At the r²SCAN on r²SCAN+rVV10 geometries level, a Cl atom (in Cl2Si; bonded to Si, and to Al of the surface; Cl-Si 2.35 Å, Cl-surface Al 2.28 Å) of the adsorbed product of the step SiCl3* → SiCl2* + Cl* (earlier: Si2Cl6 dissociates at its bond to SiCl3; SiCl3 = trichlorosilyl) on clean α-Al2O3(0001) surface (θ = 0.73 nm⁻²) (remark: the product may have lower forms) shows a ground-state partial charge on Cl from Bader analysis of -0.75 e, a q_Bader(Cl) with the core hole (hole charge included) of 0.00 e and a Bader electron gain ΔN of the adsorbate in response to core ionization (overestimates the transferred charge) of 0.19.